formula; space group; case; functional; remark; result
Cl-covered Ru(0001) (1.0 Cl atoms per nm² on the terrace); -; etch step *RuO3 + *Cl → RuO3Cl(g) (the Ru is an adatom, and takes Cl from the terrace), simulation cell with a 1.01 nm² cross-section parallel to the surface; rev-vdW-DF2//r2SCAN+rVV10; "not checked against measurements; a higher saddle may lie on the way; a lower path may exist; the open-shell product is less sure"; overall energy barrier, desorption included (largest energy rise from any state to any later state) 6.17 eV
m-hafnium(IV) oxide; -; Be replacing Hf, charge -2, Be relaxed off the site, like an interstitial beside a vacancy, no free-carrier scattering, 1e20 defects/cm³, axes a < b < c; HSE06 (partly with r2SCAN force constants) + T-matrix and Boltzmann transport; "the same calculation in r2SCAN missed its lab check on dopants that give free carriers; the defect's scattering is probably a little low; the host's anharmonic force constants fit less well than usual"; "lattice thermal conductivity κ_lat in the [100] direction at 300 K 10.1 W/(m·K); κ_L along b at 300 K 10.7 W/(m·K); phonon thermal conductivity normal to the (001) plane at 300 K 8.86 W/(m·K)"
the reaction SiICH2CHCH2* → SiCH2CHCH2* + I* on Si-terminated CoSi2(111); -; -; harmonic transition-state theory on r2SCAN+rVV10//rev-vdW-DF2; the same calculation in rev-vdW-DF2 missed its lab check on barriers; "log10 of the forward rate coefficient in s⁻¹ at 200 °C 7.6; log10 of the forward rate coefficient in s⁻¹ at 300 °C 8.6; log10 of the forward rate coefficient in s⁻¹ at 400 °C 9.4; log10 of the reverse rate constant in s⁻¹ at 300 °C, per site at unit coverages 4.5"
titanium disilicide; Fddd; freestanding 0.85 nm thick membrane with (001) surface orientation, made, 4-atomic-layer slab, axes chosen so that a < b < c; PBEsol on rescaled r2SCAN geometries; -; Fermi-level DOS per atom 0.643 states/(eV atom)